DFT results

crystal & space group & theory & DOS near E$_F$ (about ±0.2 eV) [states/eV per atom] & average v$_F$ [10⁵ m/s] \\
\hline
ZrRhPtPd & Pmmm & LDA & 0.737 & 3.461 \\